Simulation summary

We ran r2SCAN+rVV10 on NpBr₄ in #12 and found that its net magnetic moment of the monolayer is 3 μB per formula unit, its layer height h from lowest to highest nucleus is 4.83 Å, its d_interlayer (bulk) is 6.86 Å and its closest interlayer contact distance is 3.79 Å.

We ran r2SCAN+rVV10 on CaCe2Br6 in C2/m and found that its net magnetic moment of the monolayer is 4 μB per formula unit, its layer height h from lowest to highest nucleus is 4.11 Å, its d_interlayer (bulk) is 6.64 Å and its closest interlayer contact distance is 3.83 Å.

We ran r2SCAN+rVV10 on Pd2CrTe6 in C2/m and found that its net magnetic moment of the monolayer is 2.78 μB per formula unit, its layer height h from lowest to highest nucleus is 3.20 Å, its d_interlayer (bulk) is 6.03 Å and its closest interlayer contact distance is 3.62 Å.